Simulation summary

| compound | space group | system | theory | isomer shift against CaSnO3 or SnO2 (Sn) [mm/s] | quadrupole splitting (Sn) [mm/s] | field gradient Vzz (Sn) [×10²¹ V/m²] | field gradient's asymmetry (Sn) |
|---|---|---|---|---|---|---|---|
| Na2Y2SnS6 | C2/m | tin-119 Mössbauer spectra | r2SCAN | 1.08 | 0.53 | -6.37 | 0.10 |
| NbSn | P2_13 | tin-119 Mössbauer spectra | r2SCAN | 1.74 | 1.00 | -12.1 | 0.00 |
| Nb3SnH2 | Ama2 | tin-119 Mössbauer spectra | r2SCAN | 1.36 | -0.14 | 1.68 | 0.16 |
| La2Ni4SnGe3 | P-4m2 | tin-119 Mössbauer spectra | r2SCAN | 1.73 | 1.45 | -17.5 | 0.00 |